First-principles data

compound; system; functional; remark; result
H-terminated Si(110) (one H per top Si atom) with 2.4 HF per nm² adsorbed; reaction HF(g) → HF(surface, split or whole), 1.25 nm² surface cell; rev-vdW-DF2//r2SCAN+rVV10; "r2SCAN+rVV10 missed its lab check on metals; a rebuilt layer, which a real surface needn't reach"; mean energy of reaction for raising the coverage from 1.6 per nm² to this value -0.83 eV
initially adsorbate-free p(2×2) buckled-dimer Si0.5Ge0.5(100), bearing 6.5 adsorbed O atoms per nm²; reaction 1/2 O2(g) → O(surface), 1.23 nm² surface cell; RPBE//r2SCAN+rVV10; "r2SCAN+rVV10 missed its lab check on metals; a rebuilt layer, which a real surface needn't reach; one random arrangement of the alloy"; "cumulative average reaction energy up to this coverage, starting from zero -3.60 eV; mean energy of reaction for raising the coverage from 3.3 per nm² to this value -3.92 eV"
initially clean α-MoO3(010) surface with 5.4 O atoms per nm² each replaced by 2 F; reaction O(surface) + 2 HF(g) → 2 F(surface) + H2O(g), 1.29 nm² surface cell; RPBE//r2SCAN+rVV10; "not checked against measurements; a rebuilt layer, which a real surface needn't reach; the slab may be too thin"; mean energy of reaction for raising the coverage from 3.1 per nm² to this value -0.41 eV
NiSi(010) (Pnma, b < a and b < c) with 0.9 S atoms per nm² adsorbed on the clean surface; reaction 1/2 S2(g) → S(surface), 1.13 nm² surface cell; RPBE//r2SCAN+rVV10; "not checked against measurements; a rebuilt layer, which a real surface needn't reach; the starting surface has a lower form"; cumulative average reaction energy up to this coverage, starting from zero -1.93 eV
silver (111) surface, bare before adsorption, with 27.8 × 10¹⁴ F atoms/cm² adsorbed; reaction 1/2 F2(g) → F(surface), 0.86 nm² surface cell; r2SCAN+rVV10; "this method missed its lab check; a rebuilt layer, which a real surface needn't reach"; "cumulative average reaction energy up to this coverage, starting from zero -2.53 eV; mean energy of reaction for raising the coverage from 20.9 per nm² to this value -2.28 eV"
niobium (110) surface, bare before adsorption, with 6.5 × 10¹⁴ O atoms/cm² adsorbed; reaction H2O(g) → O(surface) + H2(g), 0.92 nm² surface cell; RPBE//r2SCAN+rVV10; r2SCAN+rVV10 missed its lab check; cumulative average reaction energy up to this coverage, starting from zero -2.05 eV
β-phase Si3N4(10-10) with 4.5 nm⁻² NH2 and 4.5 nm⁻² NH, with 3.0 nm⁻² NH2 exchanged for Cl; reaction NH2(surface) + HCl(g) → Cl(surface) + NH3(g), 1.32 nm² surface cell; RPBE//r2SCAN+rVV10; not checked against measurements; "cumulative average reaction energy up to this coverage, starting from zero -0.24 eV; mean energy of reaction for raising the coverage from 1.5 per nm² to this value -0.18 eV"
AlN(10-10), with one NH2 on each top Al and one H on each top N, after replacing 1.1 NH2 per nm² by Br; reaction NH2(surface) + HBr(g) → Br(surface) + NH3(g), 0.93 nm² cell; (RPA+rSE)@PBEsol//r2SCAN+rVV10; not checked against measurements; cumulative average reaction energy up to this coverage, starting from zero -0.95 eV
initially bare diamond(100), with symmetric dimers (2×1), after adsorbing 15.8 Cl per nm²; reaction Cl(g) → Cl(surface), 1.01 nm² cell; r2SCAN+rVV10; "this method missed its lab check on metals; a rebuilt layer, which a real surface needn't reach; r2SCAN+rVV10's magnetism here may be an artefact"; cumulative average reaction energy up to this coverage, starting from zero -2.38 eV
aluminum (100) surface, bare before adsorption, with 6.3 × 10¹⁴ I atoms/cm² adsorbed; reaction 1/2 I2(g) → I(surface), 1.27 nm² surface cell; rev-vdW-DF2//r2SCAN+rVV10; "r2SCAN+rVV10 missed its lab check; a rebuilt layer, which a real surface needn't reach"; "cumulative average reaction energy up to this coverage, starting from zero -1.49 eV; mean energy of reaction for raising the coverage from 3.1 per nm² to this value -1.56 eV"
GaAs (110) surface, bare before adsorption, with 4.4 × 10¹⁴ Br atoms/cm² adsorbed; reaction 1/2 Br2(g) → Br(surface), 1.35 nm² surface cell; RPBE//r2SCAN+rVV10; "r2SCAN+rVV10 missed its lab check on metals; a rebuilt layer, which a real surface needn't reach"; "cumulative average reaction energy up to this coverage, starting from zero -1.14 eV; mean energy of reaction for raising the coverage from 3.0 per nm² to this value -0.98 eV"
rearranged form of bare monoclinic ZrO2(001), after adsorbing 5.6 HF per nm²; reaction HF(g) → HF(surface, split or whole), 1.07 nm² cell; (RPA+rSE)@PBEsol//r2SCAN+rVV10; "not checked against measurements; a rebuilt layer, which a real surface needn't reach; rSE may overbind here"; cumulative average reaction energy up to this coverage, starting from zero -2.16 eV
initially bare tetragonal SrTiO3(001), TiO2-ended, after replacing 5.0 O per nm² by S; reaction O(surface) + H2S(g) → S(surface) + H2O(g), 1.21 nm² surface cell; rev-vdW-DF2//r2SCAN+rVV10; "not checked against measurements; a rebuilt layer, which a real surface needn't reach"; "cumulative average reaction energy up to this coverage, starting from zero 0.01 eV; mean energy of reaction for raising the coverage from 2.5 per nm² to this value 0.27 eV"
initially bare hexagonal La2O3(0001), after adsorbing 7.5 HCl per nm²; reaction HCl(g) → HCl(surface, split or whole), 1.20 nm² cell; rev-vdW-DF2//r2SCAN+rVV10; "not checked against measurements; a rebuilt layer, which a real surface needn't reach"; "cumulative average reaction energy up to this coverage, starting from zero -2.01 eV; mean energy of reaction for raising the coverage from 5.8 per nm² to this value -2.10 eV"
initially bare GaN(10-10), after replacing 2 N by 3 O at 4.1 places per nm²; reaction 2 N(surface) + 3/2 O2(g) → 3 O(surface) + N2(g), 0.99 nm² surface cell; RPBE//r2SCAN+rVV10; not checked against measurements; cumulative average reaction energy up to this coverage, starting from zero -8.04 eV
W(110)-(2×1)-O (0.5 ML, threefold hollow sites) after adsorption of 3.5 Cl atoms/nm²; reaction 1/2 Cl2(g) → Cl(surface), 1.13 nm² surface cell; rev-vdW-DF2//r2SCAN+rVV10; r2SCAN+rVV10 missed its lab check; cumulative average reaction energy up to this coverage, starting from zero -2.37 eV